First-principles data

According to PBEsol ΔSCF on r²SCAN+rVV10 geometries, an O atom (in C9H24N3O3Zr; bonded to O and C; accepting 2 H bonds from O) of the adsorbed product of the step O-Zr(NEtMe)3* + O3 → O-Zr(NEtMe)2(NMeCHMe-OOOH)* (earlier: Zr(NEtMe)4 binds at O-H and loses NEtMe as HNEtMe) on (101)-oriented α-cristobalite SiO$_{2}$ with a single-silanol surface concentration of 4.9 × 10¹⁴ cm⁻² (coverage 0.61 × 10¹⁴ cm⁻²) (remark: not checked against measurements; the product may have lower forms; less sure, as electrons probably drifted into a level that the hole pulls down) has a core-level O 1s binding-energy shift (relative to O bonded to O in gaseous O3) of -3.21 eV.
At the r²SCAN ΔSCF on r²SCAN+rVV10 geometries level, an O atom (in AlClHO; bonded to H and Al; accepting an H bond from O) of the adsorbed product of the step O-AlMeCl* + H2O → O-AlCl(OH)* + CH4 (earlier: AlMe2Cl monomer binds at O-H and loses Me as CH4) on hydroxylated hexagonal La$_{2}$O$_{3}$(0001) (10.0 OH/nm²) (coverage 0.83 × 10¹⁴ cm⁻²) (remark: its lab check passed, but had no case like this; one of several forms of this termination; the surface is metastable, as it has a lower form; the substrate's O line converged slowly; the product may have lower forms; a little less sure, as it converged slowly) shows a core-level O 1s binding-energy shift (relative to the substrate's own line) of 3.53 eV and a final-state (screening) part of the O 1s shift (relative to the substrate's own line) of 2.38 eV.